CaGe2Bi2 [P-1] was studied in r²SCAN, where its ρ equals 7.15 g cm⁻³, its E_compound − E_competing phases equals 51 meV atom⁻¹, its E_coh equals 3.21 eV/atom and its Fermi-level density of states equals 0.21 per eV per atom.
LiAl(CO3)2·10H2O [P-1] was studied in r2SCAN+rVV10, where its ρ equals 1.92 g cm⁻³, its E_compound − E_competing phases equals 14 meV atom⁻¹ and its E_coh equals 4.15 eV/atom.
Within r²SCAN, cubic antimony sesquioxide is found to have a ρ of 5.37 g cm⁻³ and an E_coh of 4.13 eV/atom. As measured, it has a density of 5.58 g/cm³ (senarmontite). As measured, Sb2O3 (phase not stated) has a cohesive energy of 4.0547 eV per atom (0 K).
Within r²SCAN, Ta2Sc2N [P4/nmm, no. 129] is found to have a ρ of 9.31 g cm⁻³, an E_compound − E_competing phases of 52 meV atom⁻¹, an E_coh of 6.58 eV/atom and a Fermi-level density of states of 0.76 per eV per atom.
Within r2SCAN+U+rVV10, WMn2O7 [Immm, no. 71] is found to have a ρ of 6.14 g cm⁻³ and an E_compound − E_competing phases of 217 meV atom⁻¹.
Al3IrMo [P-62m, no. 189] was studied in r²SCAN, where its ρ equals 8.21 g cm⁻³, its E_compound − E_competing phases equals 146 meV atom⁻¹, its E_coh equals 5.22 eV/atom and its Fermi-level density of states equals 0.43 per eV per atom.
Within r2SCAN+U, IrNi2O5 [P21/c, no. 14] is found to have a ρ of 8.21 g cm⁻³, an E_compound − E_competing phases of 63 meV atom⁻¹ and a Fermi-level density of states of 0.41 per eV per atom.
Within r²SCAN, titanium nickelide [P21/c, no. 14] (ISPIN = 1) is found to have a ρ of 6.65 g cm⁻³, an E_coh of 5.04 eV/atom and a Fermi-level density of states of 0.914 per eV per atom. Experimentally, TiNi (β, Pm-3m) has a density of 6.5 g/cm³.
Within GGA-PBEsol, CoFeLu2C2 [P42/mcm, no. 132] is found to have a ρ of 9.79 g cm⁻³, an E_compound − E_competing phases of 16 meV atom⁻¹ and a Fermi-level density of states of 0.55 per eV per atom.
FeTbSi [Pnma, no. 62] was studied in r²SCAN, where its ρ equals 7.45 g cm⁻³, its E_compound − E_competing phases equals 81 meV atom⁻¹ and its Fermi-level density of states equals 0.36 per eV per atom.
MoSc2O6 [I-42m, no. 121] (ISPIN = 1) was studied in r²SCAN, where its ρ equals 4.29 g cm⁻³ and its E_coh equals 6.44 eV/atom.
Within r²SCAN, Ga2RuO5 [C2/m] is found to have a ρ of 5.47 g cm⁻³, an E_compound − E_competing phases of 83 meV atom⁻¹ and an E_coh of 4.94 eV/atom.